At the GGA-PBEsol level, Li2CaSiO4 (P3121) (ε_[0001] = -1.2%, uniaxial) shows a hole effective mass (harmonic mean over directions) of 3.707 m0, a ΔE vs. the undeformed cell of 0.950 meV/atom and an axial stress under uniaxial loading (tensile positive) of -2.122 GPa.
According to GGA-PBE, Sn3SSeTe (I4mm) has a hole effective mass (harmonic mean over directions) of 0.413 m0.